## NiAl(110) (clean surface), surface Al atom (bonded to 6 Ni and 4 Al, and to Ni of the adsorbate; level with the adsorbate-free surface's top heavy atom) beside reacted Ni(CO)4 (split into C3NiO3 (on Al and Ni) and CO (on Ni)), θ = 1.08 nm⁻²
r2SCAN ΔSCF on r2SCAN+rVV10 geometries results
remark: its lab check passed, but had no case like this; its calibration, in a metal, may not carry over; other products may be lower
Al 2p3/2 core-level binding energy relative to EF (calibrated against one experimental peak): 72.41 eV

## Cu [Fm-3m], cleavage through a sheet of interstitial H in the (110) plane, 2.77 H per nm² or 1 per 4 primitive cells of the plane, neutral cell, cut between atomic planes 1.26 Å apart
DFT-r2SCAN results
change in relaxed cleavage energy per hydrogen atom (energy of segregation from the crystal to the cleaved surface, negative means embrittlement): -0.69 eV
relaxed (W_sep − W_sep,pure)/W_sep,pure: -8.3 %

## N2O* → N2* + O* on Ru(0001) already carrying 7.9 × 10¹⁴ CO/cm², slab cell with a surface area of 1.02 nm²
optB88-vdW//rev-vdW-DF2 results
remark: not checked against measurements
reaction energy for separately adsorbed reactants and products: -2.65 eV

## a vacancy of Al at the 180° domain wall on (10-10) in wurtzite AlN, the zigzag inversion boundary IDB*, charge -3, one defect per 185 Å² of wall, wall moving held flat
r2SCAN+rVV10 results
remark: not checked against measurements
intrinsic domain-wall motion barrier (no defect) for the same wall area: 6.034 eV